Calculated properties

| Compound | Space group | System | Functional | Remark | Substitution energy [eV] |
|---|---|---|---|---|---|
| HfAl3 | C2/m | Zn substituting for Al (site 1 of 3), 1 in 24 | LDA | doubtful: it includes the strain energy of another functional's geometry | 0.11 |